We ran r²SCAN+rVV10 on the etch step *Ga + *AsH + HF(g) + NH3(g) → *Ga-F + *AsH-H + NH3(g) (HF splitting its H-F bond over Ga and AsH, with NH3 as the proton's relay) on GaAs(100)-(2×2), ending in As dimers with one H each (1.28 nm² cell) and found that its ZPE correction to ΔE$_{coads}$ of both molecules before reaction is 0.14 eV and its zero-point energy correction to the reaction energy, from separated reactants to separated products is -0.03 eV.
When the etch step *Zr + *OH + HF(g) + HF(g) → *Zr-F + HF(g) + H2O(g) (HF turning OH into H2O, with a second HF as the proton's relay) on hydroxylated monoclinic ZrO$_2$ ($\bar{1}$11) surface with terminal OH, bridging OH and H$_2$O at 2.3, 2.3 and 2.3 nm⁻² (in-plane cell area of 1.33 nm²) is calculated with r²SCAN+rVV10, the vibrational zero-point term in the energy of co-adsorption of both unreacted molecules is 0.12 eV and the zero-point energy correction to the reaction energy from separated reactants to separated products is 0.01 eV.
When the etch step (*O)Si(CH3)3 + HF(g) + NH3(g) → *OH + NH3(g) + SiF(CH3)3(g) (HF breaking the last Si-O back bond, with NH3 as the proton's relay) on trimethylsilylated α-cristobalite SiO$_2$(101) with 2.4 OSiMe3 and 2.4 OH per nm² (cell area 1.63 nm²) is calculated with r²SCAN+rVV10 (remark: a proton is already shared or passed in the adsorbed state), the ZPE correction to ΔE$_{coads}$ of both molecules before reaction is 0.17 eV.